Computed values

We ran rev-vdW-DF2//r2SCAN+rVV10 on an inhibitor layer of butanethiol (bound by BuSH + OH* → C4H9S* + H2O) on amorphous MoO3 with 4.1 OH per nm² (a model of molybdenum's native oxide) (1.46 nm² cell) (remark: r2SCAN+rVV10 missed its lab check on layers' densities and losses; one patch of a glass that a learned potential made; the full layer is unfavourable at 200 °C and 100 Pa; this layer may not form) and found that its saturation uptake per unit area, until sites run out or further molecules gain over 0.5 eV less than the first is 4.1 molecules per nm².

We ran HSE06 on r2SCAN geometries on a Zn atom (bonded to 4 O; to 5 O without the defect; 2.23 Å from the defect) at an O vacancy (charge +2; the missing O was bonded to 4 In and 1 Zn; nearest metals Zn at 2.2 Å, In at 2.5 Å, In at 2.6 Å, In at 2.7 Å and In at 2.8 Å) in non-crystalline In-Zn oxide of metal composition In:Zn = 5:1 (remark: such values missed their lab check; a learned potential made the glass) and found that its C_Q (e²qQ/h) of ⁶⁷Zn is 19.2 MHz.

We ran transition-state theory on optB88-vdW//r2SCAN+rVV10 (no better than guessing on published processes) on the initial uptake of tricarbonyl(2,3-dimethylbutadiene)ruthenium after the inhibitor bis(dimethylamino)dimethylsilane (100 Pa; a layer with a one-molecule gap in each cell wherever it stays) on bare Ru(0001) versus amorphous Si3N4 with 4.3 NH2 and 4.3 NH per nm² (precursor at 10 Pa) (remark: r2SCAN+rVV10 missed its lab check on sticking probabilities; first steps on ideal surfaces, not a film's selectivity; one patch of a glass that a learned potential made; the slab has a lower form; this approach missed its lab check on selectivity; uptake on Ru(0001) may be too high) and found that its log10 of the ratio of the uptake rate on Ru(0001) to that on Si3N4 at 150 °C is 14.2, its log10 of the ratio of the uptake rate on Ru(0001) to that on Si3N4 at 250 °C is 12.3 and its log10 of the ratio of the uptake rate on Ru(0001) to that on Si3N4 at 350 °C is 11.0.

When the reaction O-H* + SiMe3Cl → O-SiMe2Cl* + CH4 (first ligand exchange) on amorphous SiO2 with 4.1×10¹⁴ OH/cm² (1.45 nm² cell) is calculated with transition-state theory on ωB97M-V//r2SCAN+rVV10 with a CCSD(T) cluster correction (remark: r2SCAN+rVV10 missed its lab check on barriers; one patch of a glass that a learned potential made), the log₁₀ of the first-order rate constant for reaction from the adsorbed state, in s⁻¹, at 300 °C is -7.2 and the log₁₀ of the first-order rate constant for reaction from the adsorbed state, in s⁻¹, at 400 °C is -4.4.

When 2H Cu3Al martensite (with the a axis shorter than b) is calculated with RPBE + Boltzmann transport (remark: the same calculation in r2SCAN missed its lab check), the phonon-limited electrical resistivity along a at 373 K is 5.04 μΩ-cm, the electrical resistivity due to phonon scattering at 373 K, current along b is 7.25 μΩ-cm, the c-axis phonon-limited resistivity at 373 K is 7.27 μΩ-cm and the phonon-limited electrical resistivity at 373 K, averaged over directions is 6.33 μΩ-cm.

When initially bare RuAl(110), after adsorbing 8.0 F per nm² (1.00 nm² cell) is calculated with r2SCAN+rVV10 (remark: a rebuilt layer, which a real surface needn't reach; r2SCAN+rVV10's magnetism here may be an artefact), the average Bader charge before modification on lifted surface Al bonded to 3 added F is 1.72 e, the mean Bader charge after the modification, lifted surface Al bonded to 3 F of the added atoms is 2.18 e, the ⟨d(Al–Ru)⟩ before modification (unbroken back bonds, lifted surface Al bound to 3 added F) is 2.578 Å and the ⟨d(Al–Ru)⟩ after modification (unbroken back bonds, lifted surface Al bound to 3 added F) is 2.740 Å.

We ran r2SCAN+rVV10 on a surface O atom (bonded to 5 Al; 2.2 Å below the adsorbate-free surface's top heavy atom; one of 3 alike) beside intact adsorbed hexafluorobutadiene on clean α-Al2O3(0001) slab (coverage 0.73 per nm²) and found that its min. O-Al bond distance is 1.86 Å and its longest O–Al bond length is 2.19 Å.

When a single Mo adatom at an A step (with a square microfacet) of Rh(111) is calculated with transition-state theory on RPBE with PBEsol's prefactor (remark: the same calculation in r2SCAN+rVV10 missed its lab check on barriers; the adatom is metastable, as it's lower once it enters or rearranges the surface; the prefactor is assumed, and may be tenfold off), the exchange rate per path for step descent at 25 °C is 3.8e+08 s⁻¹, the exchange rate per path for step descent at 100 °C is 2.4e+09 s⁻¹, the exchange rate per path for step descent at 250 °C is 1.9e+10 s⁻¹ and the exchange rate per path for step descent at 400 °C is 6.2e+10 s⁻¹.

When a B atom (bonded to 4 H, and to Si of the surface) of intact adsorbed BH3 on Si(100)-(2×1), with one H on each dimer atom (coverage 0.85 per nm²) is calculated with PBEsol ΔSCF on r2SCAN+rVV10 geometries (remark: not checked against measurements), the B 1s BE shift from B with 3 bonded H neighbors in BH3 vapor is -5.05 eV.

When TiO2 in its rutile form ((111) film at +2% biaxial strain, space group C2) is calculated with r2SCAN+rVV10 (remark: not checked against measurements; functionals give different space groups), the O character of the VBM is 0.96 and the fraction of Ti character at the bottom of the conduction band is 0.96.

When the aqueous cleavage of the B-O bond of [BF3-OH]⁻ by HF with H3O⁺ (3 further explicit waters, etchant at 1 mol/L, its parts already together, direct path with no adduct) is calculated with ωB97M-V/SMD//B3LYP-D4 (remark: this method missed its lab check; the change with temperature is unreliable), the Gibbs energy of activation at 80 °C taken as the largest increase from the reactants or any preceding minimum is 81.8 kJ mol⁻¹ and the per-bond log10 TST rate (rate in s⁻¹) for 1 M preassociated etchant at T = 80 °C is 0.8.

When the substitutional-interstitial W-B pair (W on the Cu site) in Cu (copper) (Fm-3m, cubic) (108-site supercell) is calculated with PBEsol on rescaled r2SCAN geometries (remark: not checked against measurements; the lone B has another site of nearly the same energy), the E_b of the most stable configuration found (E_b > 0 for attraction) is 0.524 eV.

When HfCoAs (Pnma, orthorhombic) (r2SCAN structure, axes b < a < c) is calculated with LAK + Boltzmann transport with a constant mean free path (remark: not checked against measurements; its Fermi surface is small, so slight doping could change this greatly), the orbital contribution to the transverse MR ratio (3-axis avg., B·λ = 100 T·nm) is 5.4 %, the orbital contribution to the transverse MR ratio (3-axis avg., B·λ = 1000 T·nm) is 170 %, the longitudinal orbital MR ratio [ρ(B) − ρ(0)]/ρ(0) at Bℓ = 100 T nm, three-axis mean is 0.85 % and the longitudinal orbital MR ratio [ρ(B) − ρ(0)]/ρ(0) at Bℓ = 1000 T nm, three-axis mean is 13 %.

When a Ga atom (with a share of the trapped electrons; neighbours O at 1.85, 1.88 and 2.08 Å; nearest metal In at 2.65 Å; 3.49 Å from the defect) at interstitial H (charge -1; as a hydroxyl; nearest metals Ga at 2.4 Å, In at 2.4 Å, Ga at 2.6 Å, Ga at 2.7 Å and Ga at 3.3 Å) in amorphous In-Ga-Zn oxide (In:Ga:Zn = 1:4:1) is calculated with HSE06 on r2SCAN geometries (remark: such values missed their lab check; a learned potential made the glass; metals trap two of the electrons, and in HSE06 such forms are almost never as stable as charge +1; includes a lasting rearrangement of the glass), the ⁷¹Ga C_Q is -32.0 MHz and the asymmetry parameter of the nuclear quadrupole interaction is 0.82.

When an O atom (bonded to 1 In, 1 Ga and 1 Zn; 2.95 Å from the defect) at an O vacancy (charge +2; the missing O was bonded to 2 Ga and 2 Zn; nearest metals Zn at 1.8 Å, Zn at 2.5 Å, Ga at 2.5 Å, Ga at 2.6 Å and Zn at 3.5 Å) in amorphous InGaZnO4 of low density (5.24 g/cm³) is calculated with r2SCAN (remark: such values missed their lab check; a learned potential made the glass; includes a lasting rearrangement of the glass), the ¹⁷O quadrupolar coupling constant C_Q is 4.60 MHz and the asymmetry parameter of the nuclear quadrupole interaction is 0.57.

We ran r2SCAN+rVV10//rev-vdW-DF2 on the reaction AlH(CH3)2I* + TaI4* → Al(CH3)2I* + TaHI4* on Al-terminated Al3Ta(110) (remark: this method puts whole depositions too far uphill) and found that its reaction energy for separately adsorbed reactants and products is -0.31 eV.

We ran r2SCAN+rVV10//rev-vdW-DF2 on the SiH2OH* ⟶ SiHOH* + H* dissociation on the mixed Ru/Si-terminated (110) facet of RuSi (CsCl type) (remark: the same calculation in rev-vdW-DF2 missed its lab check) and found that its intrinsic activation energy of the surface step, from the adsorbed reactant is 0.61 eV.

When solid Si5H8Cl4 (SMILES Cl[SiH2][Si]([SiH2]Cl)([SiH2]Cl)[SiH2]Cl) (molecular crystal, space group I-4, 1 formula unit per primitive cell) is calculated with rev-vdW-DF2, the mean Si–Cl bond distance is 2.102 Å, the mean Si-Si bond length is 2.357 Å, the shortest intermolecular Cl···Si distance is 3.43 Å, the min. intermol. Si-Si dist. is 4.06 Å and the shortest intermolecular Si···H distance is 3.32 Å.

When the recoil ejection of F from the surface of fluorinated monoclinic HfO2(001), with 7.6 bridging F per nm² (kick along the outward normal to the F atom, which has 2 F-Hf bonds to the surface and is outermost, 1.06 nm² cell at 0 K, one trajectory after a recoil of 8.735 eV) is calculated with r2SCAN molecular dynamics (remark: the fragment may still share charge with the slab where its flight was stopped), the kinetic energy of F along the surface normal at t = 55.83 fs is 2.13 eV.

We ran rev-vdW-DF2 on Al(Me-amd)I2 adsorbed on Al/Ni-terminated NiAl(110) (Me-amd: N,N'-dimethylacetamidinate) (remark: some starts fell apart, so it may be short-lived) and found that its change in zero-point energy upon adsorption is 0.04 eV, its adsorbate net charge from Bader charge analysis is -0.41 e, its Δφ on adsorption at 0.94 nm² per adsorbate is -0.72 eV and its highest harmonic vibrational frequency of the adsorbate is 3078 cm-1.

We ran harmonic transition-state theory on optB88-vdW//rev-vdW-DF2 on W(CH2)(CH3)(a) → W(CH3)(a) + CH2(a) at the Si-terminated WSi2(112) surface, tetragonal polymorph (remark: the same calculation in rev-vdW-DF2 missed its lab check on barriers; the surface itself rearranges) and found that its log10 of the backward rate constant in site⁻¹ s⁻¹ at 300 °C and unit coverages is 4.2.

When charge-compensated Ga/Sc co-doped polar orthorhombic Hf0.5Zr0.5O2 (Pca2_1) with Ga on 6.25% and Sc on 6.25% of cation sites and vacancies on 3.12% of O sites (stress-free, one quasi-random Hf14Zr14Ga2Sc2O62 cell) is calculated with r2SCAN+rVV10 (remark: a more distorted form of the stress-free polar phase is lower), the mean Bader charge on Ga atoms is 2.00 e, the mean Bader charge on Hf atoms is 2.72 e, the mean Bader charge on Zr atoms is 2.68 e, the mean Bader charge on Sc atoms is 2.11 e and the mean Bader charge on O atoms is -1.35 e.

We ran a collision-limit estimate on ωB97M-V//PBE0-D3(BJ) on the gas-phase reaction Ni(EtCp)2 → Ni(EtCp) + EtCp (remark: not checked against measurements) and found that its log10 of the upper-bound first-order rate constant (s⁻¹) in the high-pressure limit at 200 °C is -16.6, its log10 of the upper-bound first-order rate constant (s⁻¹) in the high-pressure limit at 300 °C is -10.1 and its log10 of the upper-bound first-order rate constant (s⁻¹) in the high-pressure limit at 400 °C is -5.5.

When tetragonal Hf0.5Zr0.5O2 in P42/nmc with La at 3.12% and Al at 3.12% of the cation sites and O vacancies at 1.56% of the O sites for charge neutrality (stress-free, one quasi-random Hf15Zr15LaAlO63 cell) is calculated with LDA (remark: the same calculation in r2SCAN+rVV10 missed its lab check; the tetragonal cell is distorted, and is tetragonal only on average), the total energy difference with respect to the polar Pca2_1 polymorph is -6.1 meV per formula unit.

We ran HSE06 on the Cl_O defect in a-In-Ga-Zn-O with a cation ratio of In:Ga:Zn = 1:3:6 (at an O site originally bonded to In at 2.12 Å, Zn at 2.15 Å, In at 2.29 Å, In at 2.41 Å, Fermi level at the conduction band minimum, against ½Cl2 and ½O2) (remark: a learned potential made the glass; not checked against measurements; one site in one model; includes a lasting rearrangement of the glass) and found that its E_f (q = +1) is 0.75 eV.

We ran ωB97M-V//ωB97X-D3(BJ) on the gas-phase dissociative ionization e⁻ + Hf(MeCp)2Me(OMe) → Hf(MeCp)2(OMe) + CH3⁺ + 2 e⁻ (remark: not checked against measurements) and found that its thermochemical threshold E_th(0 K) is 12.60 eV.

We ran transition-state theory on r2SCAN+rVV10 on the reaction MoO2Br2 → MoBr* + O* + O* + Br* (in which further bonds part too) on bare Mo(110) (1.12 nm² cell, gas at 10 Pa) (remark: this method missed its lab check on sticking probabilities; an upper limit; no saddle was found; other bonds change too; the adsorbed molecule has a nearly broken bond) and found that its log10 of the site-normalized net reaction rate in s⁻¹ at 150 °C, with competing channels neglected is 4.2, its log10 of the site-normalized net reaction rate in s⁻¹ at 250 °C, with competing channels neglected is 4.1, its log10 of the site-normalized net reaction rate in s⁻¹ at 350 °C, with competing channels neglected is 4.1 and its log10 of the site-normalized net reaction rate in s⁻¹ at 450 °C, with competing channels neglected is 4.1.

When gaseous NO2 (name: nitrogen dioxide) is calculated with PBE0-D3(BJ)//ωB97X-D3(BJ) (remark: not checked against measurements), the vertical ionisation energy (VIE) is 11.57 eV, the adiabatic ionization energy is 9.69 eV, the electron affinity (vertical) is 1.20 eV and the first VDE of the corresponding monoanion is 2.73 eV.

When the reaction Al* + F* + HCOOH(g) → Al(HCOO)* + HF(g) at a top Al atom (originally bonded to 5 F) on amorphous-phase AlF3 (1.39 nm² cell) is calculated with HSE06-D3(BJ)//r2SCAN+rVV10 (remark: not checked against measurements; one site of one small amorphous model), the ΔE_uptake of the ligand is -0.47 eV.

When gaseous HfF3 (name: hafnium trifluoride) is calculated with CCSD(T)//ωB97X-D3(BJ) (remark: not checked against measurements), the vertical ionisation energy (VIE) is 8.32 eV, the adiabatic ionization energy is 8.03 eV, the electron affinity (vertical) is 1.30 eV, the adiabatic electron affinity (EA_a) is 1.33 eV and the first VDE of the corresponding monoanion is 1.40 eV.

When a C atom (bonded to H, N and 2 C; C-N 1.48 Å, C-C 1.52 to 1.53 Å) of intact adsorbed SiH3(NiPr2) on adsorbate-free Ru(0001) (coverage 0.99 per nm²) is calculated with r2SCAN ΔSCF on r2SCAN+rVV10 geometries (remark: not checked against measurements; at best metastable, as a reacted form is lower), the core-level C 1s binding-energy shift (relative to C bonded to H, N and 2 C in gaseous SiH3(NiPr2), after adding the adsorbate-free surface's work function) is -0.95 eV, the initial-state part of the C 1s shift (relative to C bonded to H, N and 2 C in gaseous SiH3(NiPr2), after adding the adsorbate-free surface's work function) is 1.25 eV and the final-state (screening) part of the C 1s shift (relative to C bonded to H, N and 2 C in gaseous SiH3(NiPr2), after adding the adsorbate-free surface's work function) is -2.20 eV.

We ran r2SCAN on an O atom (bonded to 2 In and 2 Zn; 2.48 Å from the defect) at an O vacancy holding one H (charge +1; as H on metal; the missing O was bonded to 3 In and 1 Zn; nearest metals In at 2.1 Å, In at 2.3 Å, Zn at 2.4 Å, In at 2.7 Å and Zn at 3.1 Å) in a-InGaZnO (In:Ga:Zn = 4:2:3) (remark: such values missed their lab check; a learned potential made the glass) and found that its ¹⁷O quadrupolar coupling constant C_Q is 3.88 MHz and its asymmetry parameter of the nuclear quadrupole interaction is 0.35.